Simulation summary

Formula & Functional & Remark & Result \\
\hline
ZnTiO3(0001) (ilmenite type)/Ni(111) interface & r2SCAN+rVV10 & - & spacing 2.00 Å \\
CoSi(110) (FeSi type)/Al(111) interface & r2SCAN+rVV10 & this method failed its lab check & work of separation 2.35 J/m²; work of adhesion (at most twice the metal's surface energy) 2.06 J/m²; contact angle 0 degrees \\
BN(0001) (layered boron nitride structure)/Bi(0001) interface & r2SCAN+rVV10 with HSE06 band edges & - & electron barrier 2.99 eV \\
PtBi2/4H-SiC(0001) interface & r2SCAN with HSE06 band edges & this method failed its lab check & electron barrier 1.53 eV; hole barrier 1.61 eV \\
film of orthorhombic HfTe5(010) on orthorhombic Sr2PdO3(001) & r2SCAN+rVV10 with HSE06 band edges & this method failed a lab check: a barrier's change between two metals on one substrate & electron barrier 1.10 eV; hole barrier 0.93 eV \\
single-layer PdSe2/NiAl(110) & r2SCAN+rVV10 & the sheet didn't stay whole & unrelaxed work of separation 2.213 J/m²; spacing 2.173 Å; work function of the contact 4.864 eV; change of vacuum level on adding the sheet 0.338 eV \\
single-layer α-In2Se3 (octahedral In down)/Pb(100) & r2SCAN+rVV10 & - & unrelaxed work of separation 0.505 J/m²; spacing 2.82 Å; work function of the contact 3.972 eV; change of vacuum level on adding the sheet -0.123 eV \\
rock-salt KH(100) covered by delafossite PtCoO2(0001) & r2SCAN+rVV10 & - & shortest distance across 1.56 Å; interface dipole 4.15 eV \\